Calculated properties

We ran GGA-PBEsol on Ag3Cu3Sn2 (space group P-6m2) (+1.2% uniaxial strain along [1-100]) and found that its density of states within about 0.2 eV of the Fermi level is 0.261 states/eV per atom, its energy relative to the unstrained cell is 0.647 meV/atom and its uniaxial stress, positive in tension is 1.063 GPa.
We ran LDA on Sr2TiCoO6 (space group P4/mmm) and found that its density of states within about 0.2 eV of the Fermi level is 0.428 states/eV per atom and its spin polarisation near the Fermi level is -86.93 %.
When SrTiPt2Ga2 (space group Imm2) (at 0.5 GPa) is calculated with r²SCAN, the density of states within about 0.2 eV of the Fermi level is 0.671 states/eV per atom.
When BaN2 (space group C2/c) (-3.6% uniaxial strain along [100], other dimensions held) is calculated with r²SCAN, the density of states within about 0.2 eV of the Fermi level is 0.471 states/eV per atom, the energy relative to the unstrained cell is 7.101 meV/atom and the uniaxial stress, positive in tension is -3.583 GPa.
When eta-AuSn4 (space group Ccce) (+0.8% biaxial strain in the (010) plane) is calculated with WC, the density of states within about 0.2 eV of the Fermi level is 0.451 states/eV per atom.
When Ta2CN (space group Imm2) is calculated with r²SCAN, the density of states within about 0.2 eV of the Fermi level is 0.517 states/eV per atom and the mean Fermi velocity is 3.532 10⁵ m/s.
We ran GGA-PBEsol on DyFeCo4 (space group P-6m2) (+1% biaxial strain in the (0001) plane, other dimensions held) and found that its density of states within about 0.2 eV of the Fermi level is 2.083 states/eV per atom, its spin polarisation near the Fermi level is -81.50 %, its largest spin moment on one atom is 4.584 μB, its energy relative to the unstrained cell is 2.833 meV/atom and its mean in-plane stress, positive in tension is 3.221 GPa.
We ran r²SCAN on Ru2FeSi (space group Fm-3m) and found that its density of states within about 0.2 eV of the Fermi level is 0.445 states/eV per atom, its mean Fermi velocity is 4.201 10⁵ m/s, its spin polarisation near the Fermi level is 76.87 % and its largest spin moment on one atom is 3.172 μB. As measured, it has an ordered moment of 3.7 μB (Heusler, L21/B2, for Fe, 4.2 K).